First-principles data

Ti2Ni3Be in P63/mmc, (10-11) surface
functional: DFT (r2SCAN)
work function: 3.75 eV

L12 TiAl3, (2 2 1)-oriented surface
functional: r2SCAN+rVV10
work function: 4.29 eV

SrPdAl6 in No. 123, (1 1 2)-oriented surface
functional: DFT (r2SCAN)
work function: 4.14 eV

Mo2Co3Si in P63/mmc, (10-12) surface
functional: DFT (r2SCAN)
work function: 4.33 eV